Simulation summary

Hg6ZnCdTe8 (space group P1) by Stillinger-Weber (force field) -> Voigt–Reuss–Hill shear modulus 15.84 GPa, polycrystalline Young's modulus (Hill) 42.41 GPa, max. Γ phonon freq. (computed cell) 247.2 cm^-1, ΔH_mix relative to Hg3ZnTe4 (Pc) and Hg3CdTe4 (Pc) 0.482 meV atom⁻¹, Poisson's ratio (Hill) 0.338, longitudinal wave velocity of the polycrystalline aggregate 2.932 km/s
HfSn2SiO8 (space group Immm) by SevenNet-l3i5 (machine-learned potential) -> Voigt–Reuss–Hill shear modulus 88.88 GPa, polycrystalline Young's modulus (Hill) 231.0 GPa, Poisson's ratio (Hill) 0.299, longitudinal wave velocity of the polycrystalline aggregate 6.716 km/s, polycrystalline transverse sound velocity 3.594 km/s, θ_D from elastic constants 529.4 K
CsRbH2BrCl3 (space group C2) by PET-OMat-S (machine-learned potential) -> Voigt–Reuss–Hill shear modulus 4.79 GPa, polycrystalline Young's modulus (Hill) 12.43 GPa, max. Γ phonon freq. (computed cell) 1296 cm^-1, ΔH_mix relative to CsRbH2Cl4 (I422) and CsRbH2Br4 (I422) -0.944 meV atom⁻¹, Poisson's ratio (Hill) 0.298, longitudinal wave velocity of the polycrystalline aggregate 2.487 km/s
BaSrSnTiO6 (space group F-43m) by rigid-ion Morse (force field) -> Voigt–Reuss–Hill shear modulus 90.58 GPa, polycrystalline Young's modulus (Hill) 228.6 GPa, max. Γ phonon freq. (computed cell) 832.7 cm^-1, Poisson's ratio (Hill) 0.262, longitudinal wave velocity of the polycrystalline aggregate 6.734 km/s, polycrystalline transverse sound velocity 3.825 km/s